Simulation summary

[HSE06 on r2SCAN+rVV10 geometries] HfS2 (P-3m1) with Cl on 2.08% of the S sites (6.2×10²⁰ cm⁻³), bulk layered crystal, periodic array of neutral dopants, at the undoped r2SCAN+rVV10 lattice, no spin-orbit coupling (remark: this method missed its lab check): electron conductivity effective mass = 0.674 m_e, plasma energy E_p without background dielectric screening = 1.13 eV
[r²SCAN] ZnTe (F-43m) with Br replacing 3.12% of the Te atoms (5.6×10²⁰ cm⁻³), without spin-orbit coupling, r2SCAN+rVV10 cell size and shape kept as before doping, periodically spaced neutral dopants (remark: the same calculation in HSE06 missed its lab check; the sampled k-points may miss some valleys): electron conductivity effective mass = 0.255 m_e, plasma energy E_p without background dielectric screening = 1.73 eV
[r2SCAN on r2SCAN+rVV10 geometries] 2H-WSe2 (P63/mmc) with Br on 1% of the Se sites (3.2×10²⁰ cm⁻³), bulk layered crystal, periodic array of neutral dopants, at the undoped r2SCAN+rVV10 lattice, no spin-orbit coupling (remark: the same calculation in HSE06 missed its lab check): electron conductivity effective mass = 0.647 m_e, plasma energy E_p without background dielectric screening = 0.829 eV